DFT results

silver(I) chloride (P6_3/mmc) / r2SCAN+rVV10 / ρ 5.66 g cm⁻³ / signed distance to the hull of all other phases (positive above) 9 meV per atom / energy of cohesion 2.91 eV atom⁻¹ [measured: AgCl (Fm-3m): cohesive energy = 545 kJ/mol (heats of formation); AgCl (face centered cubic, Fm-3m): density = 5.56 g/cm³]